Simulation summary

thermal ALD of Co on Co(0001) from Co(EtCp)2, then chd, doses: 10 Pa for 2 s then 100 Pa for 10 s, with 5 s purges, chd: 1,3-cyclohexadiene by a mean-field microkinetic model on r²SCAN+rVV10//rev-vdW-DF2 (worse than guessing on published processes) (remark: this model missed its lab check; the model has no sink for the precursor's carbon, so any that stays limits growth; no sign that the precursor is stable; saturation is unsure, as dense layers rebuild the surface) → upper edge of the ALD window within the scanned range of 50 to 400 °C 50 °C